Simulation summary

AlN (aluminium nitride), Ag at the Al position, charge 0, spin 1, about C1 symmetry, nucleus: N with 3 Al at 1.83 to 1.87 Å and 1 Ag at 2.12 Å, 3.49 Å from the atom with the most spin; HSE; nitrogen-14 hyperfine interaction tensor eigenvalue closest to zero: 0.27 MHz; nitrogen-14 hyperfine interaction tensor eigenvalue with the middle absolute value: -1.31 MHz; largest-magnitude principal value of the ¹⁴N hyperfine tensor: 17.8 MHz; core spin-polarisation contribution to the ¹⁴N Fermi contact term: -6.75 MHz